Within r²SCAN, AgCu2Al3 (P-3m1) is found to have a volume of 14 Å³/atom.
Within r²SCAN+SOC, NbPt (Amm2) ([001] axis strained by +1%, remaining dimensions unchanged) is found to have a density of states within about 0.2 eV of the Fermi level of 0.868 states/eV per atom.
Within HSE06+D3(BJ), Mo4S7Se (Cm) is found to have a volume of 17 Å³/atom.
Within HSE06, RbGaIn2Cl6 (R3) (lattice parameters set to RbScIn2Cl6 values) is found to have a calculated smallest direct gap of 4.095 eV.